DFT results

Q: What does r2SCAN meta-GGA give for Ba2InO3Br [P4/nmm]?
A: The lowest q = 0 optical phonon frequency ν_opt (minus sign if imaginary) is 38.28 cm-1, the orientationally averaged electronic relative permittivity εr,∞ is 3.975 and the directionally averaged long-wavelength refractive index is 1.994.

Q: What does HSE06 hybrid DFT give for SrAsH [#11] (-1.6% equibiaxial strain in (010))?
A: The maximum first-shell bond length around strontium is 2.748 Å and the strain component in the direction normal to (010) is 1.082 %.

Task: estimate the r2SCAN+SOC result for Na2TlBiI4Br2 [P1].
Answer: cell volume per atom 39.6 A^3/atom

Q: What does GGA-PBEsol give for Co2Ni4Pt3 [C2/m]?
A: The formation energy is 0.00 eV/atom.

Task: estimate the r2SCAN meta-GGA result for MnNb2O6 [C2/m].
Answer: formation energy -2.71 eV/atom

Task: estimate the HSE06 hybrid DFT result for CsRbSn2F6 [#38].
Answer: cell volume per atom 24.4 A^3/atom

Q: What does HSE06 hybrid DFT give for TiPt4 [#87]?
A: The bulk elastic modulus is 256 GPa.

Task: estimate the PET-OMat-S (machine-learned potential) result for Cs4Au2SbAs [#38].
Answer: lowest q = 0 optical phonon frequency ν_opt (minus sign if imaginary) 23.64 cm-1

Task: estimate the GGA-PBEsol result for Ba2Li [#140] (remark: without LO-TO splitting).
Answer: highest phonon wavenumber at q = 0 (without LO–TO splitting) 214 cm-1

Q: What does GGA-PBEsol give for Ba3PtO4 [I4/mmm] (remark: doubtful)?
A: The directionally averaged hole effective mass (harmonic mean) is 2.518 m₀.

Task: estimate the GLLB-SC result for ZnSiN2 (zinc silicon nitride) [#166].
Answer: average electron effective mass 0.44 m₀

Q: What does HSE06 hybrid DFT give for NbPd [#51]?
A: The cell volume per atom is 16.0 A^3/atom.

Q: What does r2SCAN meta-GGA give for Al2Te3 (dialuminum tritelluride) [#9] (under an applied pressure of 1.5 GPa) (remark: without LO-TO splitting)?
A: The highest phonon wavenumber at q = 0 (without LO–TO splitting) is 367 cm-1.

Q: What does r2SCANh give for KCd2InTe2Se2 [#42] (remark: doubtful: the cell and its end members may not have kept one structure)?
A: The formation energy referenced to the I-42m phases of KCd2InSe4 and KCd2InTe4 is -6.478 meV per atom.

Q: What does r2SCAN meta-GGA give for Zr4AlSiN2 [P-6m2]?
A: The formation energy is -1.23 eV/atom.

Q: What does DFT-LDA give for ZrPd2In [#225]?
A: The formation energy is -0.75 eV/atom.